Calculations on MgCdZn3S5 in R3m with MACE-MPA-0+D3(BJ) (machine-learned potential) yield a VRH shear modulus G of 21.58 GPa, a VRH Young's modulus of 58.63 GPa, a second-order elastic constant C11 of 106.2 GPa, a second-order elastic constant C12 of 52.03 GPa, a second-order elastic constant C13 of 45.19 GPa and a second-order elastic constant C33 of 124.8 GPa. With SevenNet-0 (machine-learned potential), we obtain for RbCsAuBi in Ama2 a VRH shear modulus G of 5.42 GPa, a VRH Young's modulus of 14.31 GPa, a Poisson's ratio (Voigt–Reuss–Hill average) of 0.320, a v_L (polycrystal) of 1.853 km/s, a transverse elastic wave velocity in the polycrystal of 0.954 km/s and a Debye characteristic temperature from elastic data of 90.41 K. With PBEsol, we obtain for Sc2InYN4 in Cmmm a VRH shear modulus G of 119.0 GPa, a VRH Young's modulus of 295.7 GPa, a Poisson's ratio (Voigt–Reuss–Hill average) of 0.242, a v_L (polycrystal) of 7.718 km/s and a transverse elastic wave velocity in the polycrystal of 4.503 km/s. With PBEsol, we obtain for α-AlF3 in R-3c a VRH shear modulus G of 62.46 GPa, a VRH Young's modulus of 123.5 GPa, a second-order elastic constant C11 of 109.8 GPa, a second-order elastic constant C12 of -41.75 GPa, a second-order elastic constant C13 of 28.62 GPa and a second-order elastic constant C33 of 169.0 GPa. With PET-MAD-S 1.6 (machine-learned potential), we obtain for BaPt3P in P4mm a VRH shear modulus G of 36.32 GPa, a VRH Young's modulus of 99.01 GPa, a second-order elastic constant C11 of 160.6 GPa, a second-order elastic constant C12 of 74.38 GPa, a second-order elastic constant C13 of 113.5 GPa and a second-order elastic constant C33 of 190.9 GPa. Calculations on MgCd3Se2S2 in Cmm2 with MACE-MPA-0 (machine-learned potential) yield a VRH shear modulus G of 14.79 GPa, a VRH Young's modulus of 40.04 GPa, a maximum zone-centre vibrational frequency of the computational cell of 291.5 1/cm, a mixing energy relative to MgCd3S4 and MgCd3Se4 in the P-43m structure of 5.770 meV/atom, a Poisson's ratio (Voigt–Reuss–Hill average) of 0.353 and a v_L (polycrystal) of 3.845 km/s. Calculations on Y3ZrCo6Al2 in R3m with PET-OMat-S (machine-learned potential) yield a VRH shear modulus G of 45.76 GPa, a VRH Young's modulus of 121.6 GPa, a maximum zone-centre vibrational frequency of the computational cell of 383.2 1/cm, a mixing energy relative to Zr2Co3Al and Y2Co3Al in the R-3m structure of 13.81 meV/atom, a Poisson's ratio (Voigt–Reuss–Hill average) of 0.329 and a v_L (polycrystal) of 5.135 km/s. Calculations on MgNbNi2 in P4/mmm with LDA yield a VRH shear modulus G of 64.83 GPa, a VRH Young's modulus of 169.6 GPa, a second-order elastic constant C11 of 214.8 GPa, a second-order elastic constant C12 of 103.9 GPa, a second-order elastic constant C13 of 123.5 GPa and a second-order elastic constant C33 of 193.2 GPa. With PET-OMAD-S (machine-learned potential), we obtain for ZrAgInSn in Pmmm a VRH shear modulus G of 38.64 GPa, a VRH Young's modulus of 101.6 GPa, a Poisson's ratio (Voigt–Reuss–Hill average) of 0.314, a v_L (polycrystal) of 4.018 km/s, a transverse elastic wave velocity in the polycrystal of 2.091 km/s and a Debye characteristic temperature from elastic data of 255.3 K. Calculations on Ba2Bi2S5 in C2/m with PET-OMAD-S (machine-learned potential) yield a VRH shear modulus G of 18.50 GPa, a VRH Young's modulus of 49.36 GPa, a Poisson's ratio (Voigt–Reuss–Hill average) of 0.334, a v_L (polycrystal) of 3.734 km/s, a transverse elastic wave velocity in the polycrystal of 1.863 km/s and a Debye characteristic temperature from elastic data of 201.3 K. Calculations on Ni2GaSi in P4/mmm with PET-OMat-S (machine-learned potential) yield a VRH shear modulus G of 44.40 GPa, a VRH Young's modulus of 121.6 GPa, a second-order elastic constant C11 of 211.7 GPa, a second-order elastic constant C12 of 140.2 GPa, a second-order elastic constant C13 of 129.5 GPa and a second-order elastic constant C33 of 185.6 GPa. Calculations on CaPb2Br2Cl4 in Cm with rVV10 yield a VRH shear modulus G of 8.15 GPa, a VRH Young's modulus of 21.56 GPa, a maximum zone-centre vibrational frequency of the computational cell of 238.3 1/cm, a mixing energy relative to CaPb2Br6 and CaPb2Cl6 in the C2/m structure of 2.208 meV/atom, a Poisson's ratio (Voigt–Reuss–Hill average) of 0.322 and a v_L (polycrystal) of 2.637 km/s. With MACE-MPA-0 (machine-learned potential), we obtain for Mg2ZnCdO4 in I-4 a VRH shear modulus G of 34.55 GPa, a VRH Young's modulus of 93.01 GPa, a maximum zone-centre vibrational frequency of the computational cell of 499.5 1/cm, a mixing energy relative to MgCdO2 and MgZnO2 in the I-42d structure of 11.61 meV/atom, a Poisson's ratio (Voigt–Reuss–Hill average) of 0.346 and a v_L (polycrystal) of 5.690 km/s. With MACE-MPA-0 (machine-learned potential), we obtain for W2RhCo in I4/mmm a VRH shear modulus G of 134.8 GPa, a VRH Young's modulus of 352.0 GPa, a second-order elastic constant C11 of 421.4 GPa, a second-order elastic constant C12 of 289.6 GPa, a second-order elastic constant C13 of 197.2 GPa and a second-order elastic constant C33 of 509.3 GPa. Calculations on LuSbI6 in C2 with SevenNet-0+D3(BJ) (machine-learned potential) yield a VRH shear modulus G of 5.90 GPa, a VRH Young's modulus of 15.20 GPa and a Poisson's ratio (Voigt–Reuss–Hill average) of 0.287. With LDA+U, we obtain for Sc2ZnHfO6 in R3 a VRH shear modulus G of 71.24 GPa, a VRH Young's modulus of 190.1 GPa, a second-order elastic constant C11 of 324.1 GPa, a second-order elastic constant C12 of 175.4 GPa and a second-order elastic constant C13 of 123.8 GPa.